DFT results

| crystal | case | theory | remark | N_unpaired (q = 0) | N_unpaired (q = -1) | N_unpaired (q = -2) |
|---|---|---|---|---|---|---|
| cubic In2O3 | sodium-on-indium substitution, site 24d at 0.28 0 0.25 | r2SCAN with HSE06 band edges | further charges may be stable | 0.00 | 1 | 0.00 |